Computed values

formula & case & functional & remark & result \\
\hline
surface-bound O atom on Al-terminated Ni$_{2}$Al$_{3}$(10$\bar{1}$1) & - & rev-vdW-DF2 & this method missed its lab check & ΔE$_{form}$ (ref. H$_{2}$O(g) and H$_{2}$(g)) -2.18 eV \\
elementary step SiH(CH$_{3}$)$_{3}$* → Si(CH$_{3}$)$_{3}$* + H* on O-covered Mo(110) with 10.7 preadsorbed O atoms per nm² & surface cell area 1.12 nm² & r2SCAN+rVV10//rev-vdW-DF2 & the same calculation in rev-vdW-DF2 missed its lab check on clean surfaces' barriers; the layer has a lower arrangement that the search missed; the barrier may be too high, as the path starts above the reactants' lowest state; the saddle has no imaginary mode on a rigid slab; any barrier to entering the layer is left out & E$_{TS}$ relative to the gas-phase reactant -0.38 eV \\
solid Os(C11H16)(acac)2 (C11H16 has SMILES CC1=CCC2CC1CC=C2C) & C2/c molecular solid, 4 f.u. in each primitive cell, hypothetical packing borrowed from the analogous ruthenium compound & PBE0-D4//rev-vdW-DF2 & the same calculation in rev-vdW-DF2 missed its lab check on differences between like compounds & electronic sublimation energy (no vibrational corrections) 110.9 kJ mol⁻¹; molar enthalpy of sublimation at T = 298 K, taken as the electronic sublimation energy minus 2RT 106.0 kJ mol⁻¹; change in D4 dispersion energy on sublimation (static, gas minus crystal) 133.8 kJ mol⁻¹ \\
polar orthorhombic (Pca21) ZrO2 with Sr on 3.12% of the cation sites and Nb on 6.25% of the cation sites & stress-free, one quasi-random Zr29Nb2SrO64 cell, uniform polarization reversal with the polar and spacer layers swapping roles & r2SCAN+rVV10 & - & transition-state cell volume normalized per cation site 34.20 Å³; computed bandgap (at the transition state) 3.7 eV \\
amorphous InGaZnO4 (cooled at 3 K/ps) & O atom (bonded to 1 In, 1 Ga and 1 Zn; 3.62 Å from the defect) at interstitial H (charge +1; as a hydroxyl; nearest metals Ga at 2.4 Å, Zn at 2.5 Å, In at 2.9 Å, Zn at 3.0 Å and Ga at 3.3 Å) & HSE06 on r2SCAN geometries & such values missed their lab check; a learned potential made the glass & ¹⁷O quadrupole coupling C_Q (eQV_zz/h) 6.20 MHz \\
reaction Cu(Cp)* → Cu(cyclo[CCHCHCHCH])* + H* on Al/Cu-terminated η2-CuAl(001) (axes b < c < a) & - & rev-vdW-DF2 & - & C-H separation at the saddle point for the dissociating bond 1.58 Å; magnitude of the TS imaginary frequency with the slab atoms held fixed 1103 1/cm; q$_{ads}$(TS), net Bader charge -1.54 e; ΔE$_{ZPE}$‡ for the forward reaction -0.21 eV \\
amorphous In-Zn oxide (In:Zn = 1:5) & H atom (of a hydroxyl; nearest O at 1.024 and 1.54 Å; its O has Zn at 1.99 Å (which has 4 O), Zn at 2.04 Å (4 O), Zn at 2.16 Å (5 O)) at interstitial H (charge +1; as a hydroxyl; nearest metals Zn at 2.2 Å, Zn at 2.4 Å, Zn at 2.5 Å, Zn at 2.6 Å and Zn at 3.0 Å) & HSE06 on r2SCAN geometries & such values missed their lab check, which had only other elements; a learned potential made the glass; includes a lasting rearrangement of the glass & ²H quadrupole coupling constant C_Q 0.144 MHz; quadrupolar asymmetry 0.09 \\
sphalerite ZnTe & $\mathrm{V_{Zn}}$-$\mathrm{V_{Zn}}$ pair, minimum-energy configuration at every charge state & r2SCAN & the pair may not be bound; not checked against measurements & lowest diagonal component of the elastic dipole tensor in its principal axes, for charge state -4 and a Fermi level at the valence band edge (positive if it swells the crystal) -8.9 eV; intermediate principal value of the force dipole tensor (elastic dipole, positive for dilation of the crystal) in the -4 charge state, E$_{F}$ at the valence band top -7.9 eV; largest principal value of the elastic dipole tensor in charge state -4 with the Fermi level at the VBM (positive for lattice expansion) -7.7 eV \\